DFT results

Formula, Symmetry, Method, Remark, Volume [Å³/atom]
TiZrO, "P3m1, No. 156", r2SCAN, -, 14.1
K2OsO2F4, "C2/m, No. 12", r2SCAN, doubtful: two programs disagree under PBEsol, 14.7
CdZnSi2As4, I-4, PET-OMat-S (machine-learned potential), -, 23.5
CdZn3S2Te2, P3m1, PBEsol, -, 24.9